First-principles data

Cd1 Pb2 S1 Te2 (space group P-3m1); PBEsol; VRH shear modulus G: 21.28 GPa; Young's modulus (Voigt–Reuss–Hill average): 56.36 GPa; c11: 83.12 GPa; c12: 38.82 GPa; c13: 41.84 GPa
MgHg3S3Se (space group R3m); PBEsol; VRH shear modulus G: 15.50 GPa; Young's modulus (Voigt–Reuss–Hill average): 42.60 GPa; c11: 83.39 GPa; c12: 46.69 GPa; c13: 40.40 GPa; c33: 86.57 GPa